Computed values

At the r²SCAN level, tetragonal Ga2BaNa2O2N2 in P4_2/m shows a magnetization M of 0.00 Bohr magnetons per atom.
At the r²SCAN level, Y4TaN5 in I4 shows a magnetization M of 0.00 Bohr magnetons per atom.
According to r²SCAN, cubic Pt6RhMg4Si6 in Im-3m has a magnetization M of 0.00 Bohr magnetons per atom.
According to rev-vdW-DF2, tetragonal Nb2S in P4/nmm has a magnetization M of 0.00 Bohr magnetons per atom.
According to r²SCAN, orthorhombic Tc3MoZr2 in Cmcm has a magnetization M of 0.00 Bohr magnetons per atom.
At the r²SCAN level, cubic Ga2Nb4C in Fd-3m shows a magnetization M of 0.00 Bohr magnetons per atom.
At the r²SCAN level, orthorhombic CoReTb in Imma (remark: 4f moments left out) shows a magnetization M of 0.00 Bohr magnetons per atom.
At the HSE06 level, trigonal AlGaTeO6 in P-31c shows a magnetization M of 0.00 Bohr magnetons per atom.
According to r²SCAN, tetragonal Tl2CdZr in P4/mmm has a magnetization M of 0.00 Bohr magnetons per atom.
According to r²SCAN, tetragonal Zr12CrAlN16 in P4/mmm (remark: the magnetic order is undecided) has a magnetization M of 0.09 Bohr magnetons per atom.
According to r²SCAN, tetragonal NiNb2 in P4_2/mnm has a magnetization M of 0.12 Bohr magnetons per atom.
At the r2SCAN+rVV10 level, hexagonal AuPtTh in P-6m2 shows a magnetization M of 0.00 Bohr magnetons per atom.
At the r2SCAN+U level, monoclinic AlFeF5 in C2/m shows a magnetization M of 0.00 Bohr magnetons per atom.
According to r2SCAN+rVV10, Pd2Se3 in Pmmn has a magnetization M of 0.00 Bohr magnetons per atom.
At the r²SCAN level, monoclinic LaSrC4 in C2/m shows a magnetization M of 0.00 Bohr magnetons per atom.
According to r²SCAN, SnBiPSe in R3m has a magnetization M of 0.00 Bohr magnetons per atom.